DFT results

r²SCAN predicts that a neutral Ge-on-Ir antisite (site 3 of 3) in Sr2Ir4GeSb3 [P-4m2] (30-atom cell) has a N(E) within ~0.4 eV of E_F of 0.503 states/eV per atom.